compound	system	method	shortest bond length Zr-O [Å]	longest bond length Zr-O [Å]	bond length Zr-F (to the adsorbate) [Å]
bare monoclinic-phase ZrO2 (-111) substrate	surface Zr atom (bonded to 6 O, and to F of the adsorbate; 1.2 Å below the adsorbate-free surface's top heavy atom) beside intact adsorbed SF6, adsorbate coverage of 0.75 per nm²	r²SCAN+rVV10	2.02	2.25	2.68